Simulation summary

r²SCAN predicts that TaCoB3 (Cmcm) has a calculated band gap with spin-orbit coupling of 0.00 eV. r²SCAN predicts that orthorhombic NbPd4Pt (Cmmm) has a calculated band gap with spin-orbit coupling of 0.00 eV. r²SCAN gives tetragonal TaMo2 (I4/mmm) a calculated band gap with spin-orbit coupling of 0.00 eV. r²SCAN gives triclinic Ta4Nb5W2 (P-1) a calculated band gap with spin-orbit coupling of 0.00 eV. r²SCAN gives tetragonal HfRh6Ga (P4/mmm) a calculated band gap with spin-orbit coupling of 0.00 eV. r²SCAN predicts that Au8ZnGa2 (P-1) has a calculated band gap with spin-orbit coupling of 0.00 eV. r²SCAN+rVV10 predicts that orthorhombic Ag3PtCl8 (C222) has a calculated band gap with spin-orbit coupling of 0.00 eV. HSE predicts that La2AuO4 (Cmce) has a calculated band gap with spin-orbit coupling of 0.00 eV.